Calculated properties

A vanadium atom occupying a Si lattice site in 4H-CSi (4H polytype, charge 0, spin 1/2, on the quasi-cubic site of Si, about Cs symmetry, nucleus: C with 3 Si at 1.87 to 1.88 Å and 1 V at 1.99 Å, 1.99 Å from the atom with the most spin) was studied in PBEsol on HSE06 geometries (remark: a mean over unlike nuclei or directions; not a gapped ground state in this method), where its isotropic ¹³C hyperfine coupling constant equals -15.9 MHz, its dipolar ¹³C hyperfine coupling constant T (A∥ = a_iso + 2T) equals -0.76 MHz and its spin-up minus spin-down electron count in the atom's Voronoi cell equals -0.002 electrons.
missing O atom near the interface of a GeO2 film on Ge(001) (0.6 Å into the amorphous GeO2 from interface 1, total charge 0, reaction: among the atoms of Ge-Ge + HCl, a step that breaks Ge-Ge and O-H and forms Ge-Cl, Ge-O, Ge-H and Ge-O) was studied in RPBE + transition-state theory with a kT/h prefactor (remark: one path at one site in one model; a more direct path may be much lower; may include a change elsewhere in the stack; not checked against measurements), where its order of magnitude, log10(k/s⁻¹), of the forward rate with zero-point vibrational energy correction at 125 °C equals 9.6, its order of magnitude, log10(k/s⁻¹), of the forward rate with zero-point vibrational energy correction at 400 °C equals 11.2, its log10 of the backward rate constant in s⁻¹, including ZPE correction, at 125 °C equals -8.5 and its log10 of the backward rate constant in s⁻¹, including ZPE correction, at 400 °C equals 0.5.
A C atom (bonded to 3 H and S) of intact adsorbed MeSH on monoclinic HfO2(-111) fluorinated to 18.3 F atoms/nm² (coverage 0.76 per nm²) was studied in r2SCAN on r2SCAN+rVV10 geometries (remark: the surface is metastable, as it has a lower form; a bond of the surface opens), where its net Bader charge of the carbon atom in the ground state equals -0.11 e, its Bader charge on core-ionised C, counting the hole's positive charge equals -1.12 e and its Bader electrons gained by the adsorbate upon core-hole creation (overestimates the charge transfer) equals 0.12.
the reaction cyclo[C(CH3)(O)CHCHCHCH]* → (MeCp)* + O* on Rh(100) was studied in r2SCAN+rVV10//rev-vdW-DF2 (remark: the same calculation in rev-vdW-DF2 missed its lab check), where its activation energy from the adsorbed reactant equals 0.76 eV.
H2O* dissociation to OH* and H* on the Ir(211) surface at a Cp precoverage of 1.6 nm⁻² (1.82 nm² cell) was studied in harmonic transition-state theory on optB88-vdW//rev-vdW-DF2 (remark: the same calculation in rev-vdW-DF2 missed its lab check on clean surfaces' barriers; any barrier to entering the layer is left out), where its log10 of the probability of reaction per impinging gas molecule at 300 °C, provided the layer does not block it equals -1.3.
molybdenum substituting for nickel at the Σ5 (310)[001] symmetric tilt grain boundary in fluorite NiSi2 (substituting on the most open Ni site, one solute atom per 0.92 nm²) was studied in r2SCAN (remark: not checked against measurements), where its solute binding energy relative to a substitutional site in bulk NiSi2, negative if bound equals -0.37 eV.
Within r2SCAN, an O atom (bonded to 1 In, 1 Ga and 1 Zn; 3.81 Å from the defect) at interstitial H (charge +1; as a hydroxyl; nearest metals Ga at 2.5 Å, Zn at 2.6 Å, In at 3.0 Å, Zn at 3.0 Å and Zn at 3.1 Å) in amorphous indium gallium zinc oxide with an atomic ratio of In:Ga:Zn = 1:3:6 (remark: not checked against measurements; a learned potential made the glass; without the cell's charged background, about 0.2 eV higher per unit of positive charge; with the core hole its sign may differ) is found to have an O 1s binding energy shift without final-state effects, relative to the O average in the defect-free film of -0.09 eV and an initial-state O 1s core-level shift (CLS) from the same atom's binding energy in the pristine structure of 0.15 eV.
An ordered monolayer of the phosphonic acid C4H11O3P (R-PO(OH)2 → RPO3H* + ½ H2, R = butyl) on clean β-Mo2N (001) surface (3.69 molecules per nm², 2 per cell) was studied in r2SCAN+rVV10 on rev-vdW-DF2 geometries (remark: not checked against measurements; r2SCAN+rVV10's magnetism here may be an artefact; the uncoated surface has a lower, rebuilt form; protons moved, so the layer isn't quite the equation's product), where its average reaction energy per adsorbate (uncoated surface and gas as reference, negative = favourable) equals -3.79 eV.